compound  symmetry  theory  calculated difference between the direct and fundamental band gaps (LAK) [eV]
K₂P₃  No. 69  LAK  0.00
VCu₂RbS₄  No. 40  LAK  0.12
Pt₂ZrMgSb₂  No. 115  LAK  0.00